Computed values

At the optB86b-vdW on r2SCAN geometries level, solute Pt atoms in TiSi₂ in Cmcm (chemical potentials bounded by the elemental phases or spontaneous vacancy formation, competing compounds not considered) (remark: not checked against measurements) shows a Q_int (equilibrium, Ti-rich, from the most stable site) of 5.61 eV and a Q_int (equilibrium, Si-rich, from the most stable site) of 4.76 eV.
According to PBEsol ΔSCF on r2SCAN+rVV10 geometries, a C atom (bonded to H and 2 C; C-C 1.36 to 1.48 Å) of intact adsorbed Pt(MeCp)Me3 on clean Ge(100)-p(2×2) with buckled dimers (adsorption density 0.78 nm⁻²) (remark: not checked against measurements; partly dissociated, with a bond stretched by over 18%; at best metastable, as a reacted form is lower; less sure, as electrons probably drifted into a level that the hole pulls down) has a core-level C 1s binding-energy shift (relative to C bonded to H, 2 C and Pt in gaseous Pt(MeCp)Me3, 1.43, 1.43 and 2.33 Å from its heavy neighbours) of -1.23 eV.
At the level of a collision-limit estimate on PBE0-D3(BJ), the gas-phase reaction Ru(CO)4(PEt3) → Ru(CO)4 + PEt3 (remark: not checked against measurements) shows an upper limit of log10 k∞ (k∞ in s⁻¹) at 200 °C of -2.7 and an upper limit of log10 k∞ (k∞ in s⁻¹) at 300 °C of 1.2.
According to HSE06, tetragonal ZrO₂ in P42/nmc with Y at 12.5% and Si at 6.25% of the cation sites and O vacancies at 3.12% of the O sites for charge neutrality (0 GPa, Zr₂₆Y₄Si₂O₆₂ quasirandom supercell, single configuration) (remark: not checked against measurements; the tetragonal cell is distorted, and is tetragonal only on average) has a calculated VBM–CBM gap (counting any defect levels) of 5.62 eV.
At the PBEsol (partly with r2SCAN force constants) + T-matrix and Boltzmann transport level, interstitial Fe in zincite (ZnO) (q = +2, S = 4/2, n_def = 1×10²⁰ cm⁻³, without phonon–carrier scattering, orientational average) (remark: the same calculation in r2SCAN missed its lab check on dopants that give free carriers; the defect's scattering is probably a little low; leaves out scattering by the defect's spin or reorientation; sensitive to a small gap between the defect's levels) shows a kL (T = 200 K) of 38.0 W m-1 K-1, a kL (T = 400 K) of 20.7 W m-1 K-1 and a kL (T = 600 K) of 13.9 W m-1 K-1.
At the HSE06 level, a Si dangling bond (backed by three Si, a centre of the Pb family) with added O near the interface of Si₄O₅N₂ on a Si(001) substrate (at a depth of 0.9 Å in the Si from interface 1) (remark: one site in one model; the site was built around H, so may be tight; a lower structure may be missing; the passivant also bonds to other atoms; its rebonding leaves an atom further out short of a bond; not checked against measurements) shows an energy of the passivation reaction with respect to free O₂ molecules, for a Fermi level at the center of the Si bandgap (negative values exothermic) of -3.58 eV and a passivation reaction energy (negative if exothermic) from H₂O, releasing H₂, Fermi level at mid-gap of Si of -0.96 eV.
According to PBEsol on r2SCAN geometries, interstitial Sb in Ta₂N in P-31m (remark: not checked against measurements) has an E_sol(Sb) vs. bulk Sb of 8.91 eV.
According to HSE06-D3(BJ)//r2SCAN+rVV10, the ligand transfer F* + B(CH3)3 → CH3* + BF(CH3)2, which hands CH3 to the added Zr atom (originally bonded to 6 F) on β-ZrF₄(100) slab with one ZrF₄ unit added (lateral cell area of 1.54 nm²) (remark: not checked against measurements) has an energy of adsorption before the reaction step (negative if bound) of -0.31 eV, a reaction energy from the separated reactants to the separated products of 0.78 eV, an energy of the adsorbed products relative to the separated reactants, before desorption of 0.21 eV and a product desorption energy of 0.57 eV.
At the HSE06 on r2SCAN+rVV10 geometries level, Sn-doped 2H-WS₂ (P63/mmc) with 4.17% of W sites substituted (7.7×10²⁰ cm⁻³) (layered bulk, periodic dopants (q = 0), undoped r2SCAN+rVV10 cell, w/o SOC) (remark: not checked against measurements; its carriers are neither clearly free nor bound; the valence band edge is ill-defined) shows a calculated average in-gap impurity band energy relative to the VBM of 0.22 eV, a calculated bottom of the impurity band in the band gap, measured from the valence band maximum of 0.00 eV, a calculated upper edge of the in-gap impurity band relative to the VBM of 0.29 eV, a fractional occupation of the impurity band in the band gap of 14 %, a proportion of the impurity-induced gap states residing on tin of 4 % and a degree of localisation of the in-gap impurity band on the atoms neighbouring Sn of 7 %.
At the ωB97M-V/SMD//B3LYP-D4 level, HF₂⁻/NH₄⁺ etching of the Si-H bond of SiH₃-H in water (with 3 extra water molecules treated explicitly, 1 mol L⁻¹ preassembled etchant, via an associative pathway) (remark: this method missed its lab check) shows a ΔE_elec of the reactant complex vs. separated reactants of -14.4 kJ/mol, a ΔE_elec of TS1 (Si–F formation, 2 H transfers) vs. separated reactants of 28.5 kJ/mol, an adduct-intermediate electronic energy measured from the reactants at infinite separation of 18.2 kJ/mol, an electronic energy of transition state 2, where the silicon–hydrogen bond breaks and hydrogen is transferred, relative to infinitely separated reactants of 30.6 kJ/mol and a product complex (PC) electronic energy relative to infinitely separated reactants of -91.2 kJ/mol.
According to transition-state theory with Eckart tunneling on PBE0-D3(BJ)//ωB97X-D3(BJ), the gas-phase addition of CH₃OH to MoO₂(acac)2 giving MoO(CH₃O)(acac)2(OH) (acac: acetylacetonate) (remark: not checked against measurements; part of the path wasn't followed, so the barrier may be higher; may be far slower at low pressure) has a log10 of the high-pressure-limit rate constant (cm³ molecule⁻¹ s⁻¹) at 100 °C of -27.7, a log10 of the high-pressure-limit rate constant (cm³ molecule⁻¹ s⁻¹) at 200 °C of -25.2, a log10 of the high-pressure-limit rate constant (cm³ molecule⁻¹ s⁻¹) at 300 °C of -23.5 and a log10 of the high-pressure-limit rate constant (cm³ molecule⁻¹ s⁻¹) at 400 °C of -22.2.
At the LAK on r2SCAN geometries level, an O atom (bonded to 1 Ga and 3 Zn; 2.99 Å from the defect) at an O vacancy (charge +2; the missing O was bonded to 1 Ga and 3 Zn; nearest metals Zn at 2.2 Å, Zn at 2.4 Å, Zn at 2.8 Å, Ga at 2.9 Å and Ga at 3.1 Å) in amorphous ternary oxide containing gallium and zinc in a mole ratio of 1 to 5 (remark: such values missed their lab check; a learned potential made the glass; includes a lasting rearrangement of the glass) shows a C_Q (e²qQ/h) of ¹⁷O of 3.64 MHz.